Simulation summary

PET-MAD-S 1.6 (machine-learned potential) gives InAlBi2 (space group P-4m2) (+2.4% biaxial strain in the (001) plane) a volume of 36 Å³ per atom.
PBE predicts that pyrophanite (MnTiO3) (space group R-3) (-3% biaxial strain in the (0001) plane) has a total magnetic moment per atom of 0.0 μ_B/atom.
PBEsol predicts that RuCuAl (space group Fmmm) (+2.4% uniaxial strain along [001]) has a volume of 13 Å³ per atom.
PBE predicts that SrZnO2 (space group P4/mmm) has a C44 of 60.08 GPa, a νH of 0.253, a longitudinal acoustic velocity (polycrystalline average) of 5.958 km s⁻¹, a polycrystalline transverse sound velocity of 3.427 km s⁻¹ and an elastic-constant Debye temperature TD of 466.0 K.
HSE06@PBE gives GeBi2Sb2Te7 (space group P3m1) (-1.5% biaxial strain in the (0001) plane) (remark: doubtful: the step to a band edge, which was taken from another method's bands, may not hold here) a calculated energy gap of 0.5 eV.
LDA predicts that VPtTe4 (space group P2/m) (-1.5% biaxial strain in the (100) plane) has an electronic DOS in a window of about ±0.2 eV centered on the Fermi energy of 0.617 states/eV per atom, a spin polarisation in the vicinity of the Fermi level of 48.61 % and a highest spin moment of any atom of 1.553 μ_B.
PBEsol gives rock-salt NaBr (space group Fm-3m) a ρ of 3.302 g/cm3, a mean distance to the closest neighbouring atom of 2.958 Å, a lattice parameter a of 5.915 Å and a Br-site bond length averaged over the 6 nearest neighbours of 2.958 Å. In the lab, NaBr (Fm-3m) shows a density of 3.21 g/cm³ (cubic, 293 K) and a = 5.96 Å (rock-salt (B1), 298 K).
PBEsol gives B-Nb2O5 (-0.5% uniaxial strain along [100]) a calculated lowest direct bandgap of 2.760 eV. Measurements on unstrained Nb2O5 (orthorhombic, Pbam) find a band gap of 3.5 eV.
PBEsol gives CoCu (space group P3m1) (+1% biaxial strain in the (0001) plane) an electronic DOS in a window of about ±0.2 eV centered on the Fermi energy of 0.789 states/eV per atom, a spin polarisation in the vicinity of the Fermi level of -56.24 % and a highest spin moment of any atom of 1.688 μ_B.
PET-MAD-S 1.6 (machine-learned potential) gives ZrSi3Ge4 (space group P3m1) a volume of 23 Å³ per atom.
PBE predicts that HfSi5N8 (space group Pm) has a volume of 12 Å³ per atom.
PET-OMat-S (machine-learned potential) gives SiC (space group R-3m) a compression modulus of 172 GPa. In the lab, SiC (phase not stated) shows a bulk modulus of 227 GPa.
PBEsol predicts that Ni5Cu3In4 (space group P3m1) has a lattice parameter a of 4.240 Å, a c-axis lattice parameter of 10.57 Å, a ρ of 9.520 g/cm3 and a mean distance to the closest neighbouring atom of 2.565 Å.
PBE+D3(BJ) gives trigonal Se (+2% biaxial strain in the (0001) plane, other dimensions held) (remark: doubtful) a static k value of 21. Experimentally, unstrained Se (hexagonal (grey, metallic), P3121) has a static permittivity of 8.5 (at 3.3 cm wavelength).
PBE+U gives MnCoO3 (space group R-3) a total magnetic moment per atom of 0.0 μ_B/atom. As measured, it has a saturation moment per atom of 0.144 μB (ilmenite, extrapolated to 0 K and infinite field).
PBE+U predicts that CdCr2Al2O7 (space group C2/c) has a highest spin moment of any atom of 2.930 μ_B.